First-principles data

PBE0-D3(BJ) on a saddle from the learned potential OrbMol-v2 run on formation of IrH2(CH2CHCH2)(CO)2 from Ir(CH2CHCH2)(CO)2 and H2 by gas-phase oxidative addition (remark: not checked against measurements; DFT didn't confirm this saddle) finished: saddle-point electronic energy relative to the reactant asymptote on the singlet PES (step 2 of 2) = 15.8 kJ mol⁻¹
PBE0-D3(BJ) on a saddle from the learned potential OrbMol-v2 run on gas-phase oxidative addition Cu(hfac) + H2 → CuH2(hfac), hfac: hexafluoroacetylacetonate (remark: not checked against measurements; DFT didn't confirm this saddle) finished: transition-state electronic energy relative to the separated reactants (triplet path, step 2 of 2) = 274.4 kJ/mol
PBE0-D3(BJ) on a saddle from the learned potential OrbMol-v2 run on the gas-phase oxidative addition CoCp(CO) + CH4 → CoH(CH3)Cp(CO) (remark: not checked against measurements; DFT didn't confirm this saddle) finished: transition-state electronic energy relative to the separated reactants (triplet path) = 176.8 kJ/mol
r2SCAN-D4 on a saddle from the learned potential OrbMol-v2 run on the gas-phase insertion AlF3 + SiCl2 → Al(SiCl2F)F2 (remark: not checked against measurements; DFT didn't confirm this saddle) finished: saddle-point electronic energy relative to the reactant asymptote on the singlet PES (step 2 of 2) = -82.3 kJ mol⁻¹
PBE0-D3(BJ) on a saddle from the learned potential OrbMol-v2 run on reaction of PtCl2(CO)2 with CH3OH to form Pt(CH3O)Cl(CO)2 and HCl in the gas phase (remark: not checked against measurements; DFT didn't confirm this saddle) finished: saddle-point electronic energy relative to the reactant asymptote on the singlet PES (step 2 of 2) = 74.0 kJ mol⁻¹
PBE0-D3(BJ) on a saddle from the learned potential OrbMol-v2 run on gas-phase oxidative addition Ru(PhEt) + CH3CH2I → Ru(C2H5)(PhEt)I, PhEt: ethylbenzene (remark: not checked against measurements; DFT didn't confirm this saddle; backside and radical paths weren't searched) finished: electronic energy change from the separated reactants to the transition structure on the singlet potential energy surface = -42.7 kJ mol⁻¹, transition-state electronic energy relative to the separated reactants (triplet path) = -59.6 kJ/mol
ωB97M-V on a saddle from the learned potential OrbMol-v2 run on gas-phase reaction between MoO2Br2 and NH3 yielding the addition product Mo(NH2O)(OH)Br2 (remark: not checked against measurements; DFT didn't confirm this saddle) finished: electronic energy change from the separated reactants to the transition structure on the singlet potential energy surface = 345.2 kJ mol⁻¹
PBE0-D3(BJ) on a saddle from the learned potential OrbMol-v2 run on exchange reaction Rh(CH2CHCH2)3(g) + AlH3(g) → RhH(CH2CHCH2)2(g) + AlH2(CH2CHCH2)(g) (remark: not checked against measurements; DFT didn't confirm this saddle) finished: saddle-point electronic energy relative to the reactant asymptote on the singlet PES (step 2 of 2) = -53.3 kJ mol⁻¹
PW6B95-D3(BJ) on a saddle from the learned potential OrbMol-v2 run on formation of Mo(SiH3)2Br4 from MoBr4 and Si2H6 by gas-phase oxidative addition (remark: not checked against measurements; DFT didn't confirm this saddle) finished: saddle-point electronic energy relative to the reactant asymptote on the singlet PES (step 2 of 2) = 77.6 kJ mol⁻¹
ωB97M-V on a saddle from the learned potential OrbMol-v2 run on gas-phase ligand exchange Rh(C2H4)2(acac) + Al(CH3)3 → Rh(C2H4)2(CH3) + Al(acac)(CH3)2, acac: acetylacetonate (remark: not checked against measurements; DFT didn't confirm this saddle; a far lower saddle may exist) finished: saddle-point electronic energy relative to the reactant asymptote on the singlet PES (step 1 of 2) = -72.5 kJ mol⁻¹
PW6B95-D3(BJ) on a saddle from the learned potential OrbMol-v2 run on O-atom transfer Ru(C6H6)(g) + N2O(g) → RuO(C6H6)(g) + N2(g) (remark: not checked against measurements; DFT didn't confirm this saddle) finished: transition-state electronic energy relative to the separated reactants (triplet path, step 1 of 2) = -9.6 kJ/mol
PBE0-D3(BJ) on a saddle from the learned potential OrbMol-v2 run on vapor-phase conversion of InF3 to In(N(CH3)2)F2 by ligand exchange with SiH3N(CH3)2 (byproduct SiH3F) (remark: not checked against measurements; DFT didn't confirm this saddle) finished: electronic energy change from the separated reactants to the transition structure on the singlet potential energy surface = -93.9 kJ mol⁻¹